{"formula": "YCBr", "sg": "C2/m", "case": "r2SCAN structure, axes b < a < c", "xc": "HSE06", "remark": "without dispersion, so weakly bound layers or chains may lie too far apart", "average carrier speed at the Fermi level [×10⁵ m/s]": 8.20}
{"formula": "B2 YAg", "case": "after r2SCAN structural relaxation", "xc": "PBEsol", "average carrier speed at the Fermi level [×10⁵ m/s]": 6.07}
{"formula": "YNiGe₃", "sg": "Cmmm", "case": "r2SCAN-relaxed structure, a < c < b", "xc": "r2SCAN", "average carrier speed at the Fermi level [×10⁵ m/s]": 7.45}
{"formula": "YPdSi", "sg": "Pmmn", "case": "r2SCAN-relaxed structure, a < c < b", "xc": "PBEsol", "average carrier speed at the Fermi level [×10⁵ m/s]": 4.72}
{"formula": "TiNiSi-type LaPtSn", "sg": "Pnma", "case": "structure optimized with r2SCAN, axes chosen so that c > a > b", "xc": "LAK", "average carrier speed at the Fermi level [×10⁵ m/s]": 3.99}
{"formula": "Ca₇Ni₄Sn₁₃", "sg": "P4/m", "case": "after r2SCAN structural relaxation", "xc": "LAK", "average carrier speed at the Fermi level [×10⁵ m/s]": 4.30}
{"formula": "CuAl2-type dimolybdenum boride", "case": "after r2SCAN structural relaxation", "xc": "PBEsol", "remark": "the lattice has imaginary phonons at 295 K in one or more functionals", "average carrier speed at the Fermi level [×10⁵ m/s]": 5.07}
{"formula": "CaAuIn", "sg": "Pnma", "case": "structure optimized with r2SCAN, axes chosen so that c > a > b", "xc": "r2SCAN", "average carrier speed at the Fermi level [×10⁵ m/s]": 6.46}
{"formula": "ScRuGe", "sg": "P-62m", "case": "r2SCAN structure", "xc": "HSE06", "average carrier speed at the Fermi level [×10⁵ m/s]": 6.20}
{"formula": "YCuAl", "sg": "P-62m", "case": "r2SCAN structure", "xc": "r2SCAN", "average carrier speed at the Fermi level [×10⁵ m/s]": 4.49}
{"formula": "Nb₃Al₂C", "sg": "P4₁32", "case": "after r2SCAN structural relaxation", "xc": "r2SCAN", "average carrier speed at the Fermi level [×10⁵ m/s]": 3.11}
{"formula": "Ti2InC", "sg": "P63/mmc", "case": "r2SCAN structure", "xc": "r2SCAN", "average carrier speed at the Fermi level [×10⁵ m/s]": 5.31}